r²SCAN+rVV10 predicts that orthorhombic Cs4RbAt5 [#71] has a Cs 5p PDOS per atom integrated over occupied states of 6.0, a band center ε_5p − E_VBM of occupied Cs states of -7.21 eV, a Rb 4p PDOS per atom integrated over occupied states of 6.0, a band center ε_4p − E_VBM of occupied Rb states of -9.86 eV, an At 6p PDOS per atom integrated over occupied states of 5.7 and a band center ε_6p − E_VBM of occupied At states of -0.40 eV. r²SCAN gives monoclinic BaFe2GeN2 [#11] a Ba 5p PDOS per atom integrated over occupied states of 6.0, a Ba 5p-band center vs. EF (occupied states) of -13.16 eV, a Fe 3d PDOS per atom integrated over occupied states of 6.5, a Fe 3d-band center vs. EF (occupied states) of -2.67 eV, a Ge 4s PDOS per atom integrated over occupied states of 1.6 and a Ge 4s-band center vs. EF (occupied states) of -8.46 eV. r²SCAN predicts that Sr2CuO2Cl [R-3m] has a Cu 3d PDOS per atom integrated over occupied states of 9.5, a band center ε_3d − E_VBM of occupied Cu states of -1.19 eV, an O 2p PDOS per atom integrated over occupied states of 5.3, a band center ε_2p − E_VBM of occupied O states of -2.64 eV, a Cl 3p PDOS per atom integrated over occupied states of 5.8 and a band center ε_3p − E_VBM of occupied Cl states of -4.15 eV. r²SCAN predicts that monoclinic FeV2Te4 [#12] has a Te 5p PDOS per atom integrated over occupied states of 4.5 and a Te 5p-band center vs. EF (occupied states) of -3.37 eV. r²SCAN predicts that ABW-type RbAlSiO4 has an O 2p PDOS per atom integrated over occupied states of 5.2 and a band center ε_2p − E_VBM of occupied O states of -2.26 eV. r²SCAN predicts that rhombohedral Ba6NiPtAu2 [#146] has an Au 5d PDOS per atom integrated over occupied states of 9.9 and an Au 5d-band center vs. EF (occupied states) of -4.70 eV. r²SCAN predicts that orthorhombic Zr6FeRu5 [#71] has a Zr 4d PDOS per atom integrated over occupied states of 2.9, a Zr 4d-band center vs. EF (occupied states) of -2.76 eV, a Fe 3d PDOS per atom integrated over occupied states of 6.9, a Fe 3d-band center vs. EF (occupied states) of -1.65 eV, a Ru 4d PDOS per atom integrated over occupied states of 7.4 and a Ru 4d-band center vs. EF (occupied states) of -2.74 eV. r²SCAN predicts that monoclinic NH4YbP2O7 [#14] has an Yb 4f PDOS per atom integrated over occupied states of 13, a band center ε_4f − E_VBM of occupied Yb states of -1.25 eV, a P 3p PDOS per atom integrated over occupied states of 1.1, a band center ε_3p − E_VBM of occupied P states of -5.36 eV, an O 2p PDOS per atom integrated over occupied states of 5.0 and a band center ε_2p − E_VBM of occupied O states of -2.97 eV. r²SCAN gives cubic PtIn6Ge2O9 [#225] a Pt 5d PDOS per atom integrated over occupied states of 8.9, a band center ε_5d − E_VBM of occupied Pt states of -2.33 eV, an In 5s PDOS per atom integrated over occupied states of 0.9, a band center ε_5s − E_VBM of occupied In states of -3.97 eV, an In 5p PDOS per atom integrated over occupied states of 1.1 and a band center ε_5p − E_VBM of occupied In states of -3.14 eV. r²SCAN predicts that Ca13Al14 [C2/m] has an Al 3p PDOS per atom integrated over occupied states of 2.9 and an Al 3p-band center vs. EF (occupied states) of -1.97 eV. r²SCAN predicts that NiPtCuIn [F-43m] has an In 5s PDOS per atom integrated over occupied states of 1.2, an In 5s-band center vs. EF (occupied states) of -6.89 eV, an In 5p PDOS per atom integrated over occupied states of 2.5 and an In 5p-band center vs. EF (occupied states) of -4.11 eV. r²SCAN predicts that hexagonal Hf4C2SeS [#187] has a Hf 5d PDOS per atom integrated over occupied states of 3.0, a C 2p PDOS per atom integrated over occupied states of 3.4, a C 2p-band center vs. EF (occupied states) of -4.11 eV, a Se 4p PDOS per atom integrated over occupied states of 4.5, a Se 4p-band center vs. EF (occupied states) of -5.18 eV and a S 3p PDOS per atom integrated over occupied states of 4.6. r²SCAN predicts that MnCoNiAl [F-43m] has a Mn 3d PDOS per atom integrated over occupied states of 5.7, a Mn 3d-band center vs. EF (occupied states) of -2.51 eV, a Co 3d PDOS per atom integrated over occupied states of 7.9, a Co 3d-band center vs. EF (occupied states) of -2.03 eV, a Ni 3d PDOS per atom integrated over occupied states of 8.8 and a Ni 3d-band center vs. EF (occupied states) of -2.49 eV. r²SCAN gives monoclinic La4C5Cl2 [#12] a La 5d PDOS per atom integrated over occupied states of 1.8, a La 5d-band center vs. EF (occupied states) of -3.43 eV, a La 4f PDOS per atom integrated over occupied states of 0.2, a La 4f-band center vs. EF (occupied states) of -2.66 eV, a C 2p PDOS per atom integrated over occupied states of 3.0 and a C 2p-band center vs. EF (occupied states) of -4.38 eV. r²SCAN predicts that half-Heusler NiZnSb has a Ni 3d PDOS per atom integrated over occupied states of 9.0, a Ni 3d-band center vs. EF (occupied states) of -2.10 eV, a Zn 3d PDOS per atom integrated over occupied states of 10, a Zn 3d-band center vs. EF (occupied states) of -7.51 eV, a Sb 5s PDOS per atom integrated over occupied states of 1.7 and a Sb 5s-band center vs. EF (occupied states) of -10.02 eV. r²SCAN+U predicts that trigonal TlCeMo2O8 [#164] has a Ce 4f PDOS per atom integrated over occupied states of 1.2, a band center ε_4f − E_VBM of occupied Ce states of -0.31 eV, a Mo 4d PDOS per atom integrated over occupied states of 3.4, a band center ε_4d − E_VBM of occupied Mo states of -6.24 eV, an O 2p PDOS per atom integrated over occupied states of 4.7 and a band center ε_2p − E_VBM of occupied O states of -4.57 eV. r²SCAN predicts that orthorhombic Zr5Ru6Sb [#71] has a Zr 4d PDOS per atom integrated over occupied states of 2.9, a Zr 4d-band center vs. EF (occupied states) of -3.31 eV, a Ru 4d PDOS per atom integrated over occupied states of 7.4, a Ru 4d-band center vs. EF (occupied states) of -3.08 eV, a Sb 5s PDOS per atom integrated over occupied states of 1.4 and a Sb 5s-band center vs. EF (occupied states) of -11.49 eV. r²SCAN gives tetragonal Y2CoCuC [#123] a C 2p PDOS per atom integrated over occupied states of 3.4 and a C 2p-band center vs. EF (occupied states) of -3.53 eV. r²SCAN+U gives monoclinic Ca2MnPtO6 [#12] a Mn 3d PDOS per atom integrated over occupied states of 4.8, a band center ε_3d − E_VBM of occupied Mn states of -4.49 eV, a Pt 5d PDOS per atom integrated over occupied states of 7.6, a band center ε_5d − E_VBM of occupied Pt states of -4.07 eV, an O 2p PDOS per atom integrated over occupied states of 5.1 and a band center ε_2p − E_VBM of occupied O states of -3.20 eV. r²SCAN gives rhombohedral Ca4AgCd3 [#166] an Ag 4d PDOS per atom integrated over occupied states of 9.9, an Ag 4d-band center vs. EF (occupied states) of -4.82 eV, a Cd 4d PDOS per atom integrated over occupied states of 10 and a Cd 4d-band center vs. EF (occupied states) of -8.95 eV. r²SCAN gives monoclinic Ti2Ta4Ge3C3 [#15] a Ge 4p PDOS per atom integrated over occupied states of 2.9, a Ge 4p-band center vs. EF (occupied states) of -3.58 eV, a C 2p PDOS per atom integrated over occupied states of 3.3 and a C 2p-band center vs. EF (occupied states) of -4.76 eV. r²SCAN+rVV10 predicts that monoclinic C6H8Br2Cl4N4Pd [#15] has a H 1s PDOS per atom integrated over occupied states of 0.6, a band center ε_1s − E_VBM of occupied H states of -7.80 eV, a Br 4p PDOS per atom integrated over occupied states of 4.9, a band center ε_4p − E_VBM of occupied Br states of -2.97 eV, a Cl 3p PDOS per atom integrated over occupied states of 5.5 and a band center ε_3p − E_VBM of occupied Cl states of -2.10 eV. r²SCAN predicts that tetragonal Nb2CrSi2 [#127] has a Nb 4d PDOS per atom integrated over occupied states of 4.5, a Nb 4d-band center vs. EF (occupied states) of -2.58 eV, a Cr 3d PDOS per atom integrated over occupied states of 5.0, a Cr 3d-band center vs. EF (occupied states) of -1.89 eV, a Si 3p PDOS per atom integrated over occupied states of 2.8 and a Si 3p-band center vs. EF (occupied states) of -3.95 eV. r²SCAN gives tetragonal Ni3Pd5 [#123] a Ni 3d PDOS per atom integrated over occupied states of 8.7, a Ni 3d-band center vs. EF (occupied states) of -2.07 eV, a Pd 4d PDOS per atom integrated over occupied states of 9.3 and a Pd 4d-band center vs. EF (occupied states) of -3.01 eV.